DFT results

detailed balance with unit sticking on optB88-vdW//rev-vdW-DF2 run on Al(C2H5)2Cl on Al-terminated RuAl(100) (remark: the same calculation in rev-vdW-DF2 missed its lab check on binding energies) finished: log10 of the desorption rate constant in s⁻¹ (200 °C) = -1.9, log10 of the desorption rate constant in s⁻¹ (300 °C) = 1.6
detailed balance with unit sticking on r2SCAN+rVV10//rev-vdW-DF2 run on adsorbed Al(CH3)F2 on the Al-terminated ZrAl3(110) slab in the D0₂₃ structure (remark: the same calculation in rev-vdW-DF2 missed its lab check on binding energies) finished: log10 of the desorption rate constant in s⁻¹ (200 °C) = -5.9, log10 of the desorption rate constant in s⁻¹ (300 °C) = -1.8, log10 of the desorption rate constant in s⁻¹ (400 °C) = 1.0
detailed balance with unit sticking on optB88-vdW//rev-vdW-DF2 run on CH3OH on Rh(100) (remark: the same calculation in rev-vdW-DF2 missed its lab check on binding energies) finished: log10 of the desorption rate constant in s⁻¹ (200 °C) = 8.9, log10 of the desorption rate constant in s⁻¹ (300 °C) = 10.0, log10 of the desorption rate constant in s⁻¹ (400 °C) = 10.7
detailed balance with unit sticking on r2SCAN+rVV10//rev-vdW-DF2 run on Al(EtCp)(CH3)2 adsorbed on Al-terminated Ni2Al3(10-11) (remark: the same calculation in rev-vdW-DF2 missed its lab check on binding energies; an adsorbate's ring lies on the surface, and has nearly left its metal) finished: log10 of the desorption rate constant in s⁻¹ (200 °C) = -3.5, log10 of the desorption rate constant in s⁻¹ (300 °C) = 0.4, log10 of the desorption rate constant in s⁻¹ (400 °C) = 3.1
detailed balance with unit sticking on RPBE//rev-vdW-DF2 run on Al(hfac)I2 adsorbed on Al/Cu-terminated η2-CuAl(001) (axes b < c < a), hfac: hexafluoroacetylacetonate (remark: the same calculation in rev-vdW-DF2 missed its lab check on binding energies) finished: log10 of the desorption rate constant in s⁻¹ (200 °C) = 11.1, log10 of the desorption rate constant in s⁻¹ (300 °C) = 12.5, log10 of the desorption rate constant in s⁻¹ (400 °C) = 13.5